First-principles data

Q: What does RPBE//r²SCAN+rVV10 give for the reaction GeH4(g) → GeH3* + H* (dissociative adsorption) at two neighbouring top atoms (bare Si and bare Si) on otherwise hydrogen-terminated Si(111) surface (1.15 nm² cell) (remark: r2SCAN+rVV10 missed its lab check on barriers)?
A: The forward reaction barrier from the adsorbed state is 0.12 eV, the apparent activation energy (TS relative to the separated reactants) is 0.14 eV and the reverse barrier height Eb,rev is 2.31 eV.

Q: What does RPBE//r²SCAN+rVV10 give for the reaction O-Si(nPr)Cl2* + H2O + H2O → O-Si(nPr)Cl(OH)* + HCl + H2O (co-reactant's ligand exchange; following O-H* + Si(nPr)Cl3 → O-Si(nPr)Cl2* + HCl; the grafted Si is bonded to one O of the surface) on low-cristobalite SiO2(101) with 4.9 single silanol groups per square nanometre (1.63 nm² cell) (remark: r2SCAN+rVV10 missed its lab check on barriers; a higher saddle may lie on the way; a lower path may exist)?
A: The forward reaction barrier from the adsorbed state is 0.96 eV, the apparent activation energy (TS relative to the separated reactants) is 0.49 eV, the ΔE‡_rev (adsorbed products) is 1.01 eV and the overall energy barrier including desorption (largest rise from any state to a later one) is 1.01 eV.